Computed values

C + Na system (two neutral atoms in free space), lowest state found, E(AB) − E(A) − E(B) by scalar-relativistic LDA (remark: not checked against measurements) => interaction energy (0.07 Å apart) 8662.3 eV, interaction energy (0.1 Å apart) 5167.0 eV, interaction energy (0.125 Å apart) 3627.9 eV, interaction energy (0.15 Å apart) 2666.2 eV, interaction energy (0.2 Å apart) 1594.9 eV, interaction energy (0.25 Å apart) 1057.7 eV